crystal	symmetry	system	functional	result	measured
CdTiO3	Pnma	-	DFT-PBEsol	E_f -2.34 eV atom⁻¹	CdTiO3 (phase not stated): formation enthalpy -1231.8 kJ/mol (298 K)
Sc2O2Se	No. 164	-	hybrid DFT (HSE06)	E_f -3.14 eV atom⁻¹	-
Rh4InAl3	P4/mmm	-	DFT-PBEsol	E_f -0.87 eV atom⁻¹	-
SnS2	No. 14	-3% (100) biaxial strain, out-of-plane dimension fixed	SCAN	computed band gap 2.31 eV	unstrained SnS2 (CdI2 type, P-3m1): band gap 2.22 eV (single crystal, 300 K, indirect, allowed transitions, optical absorption)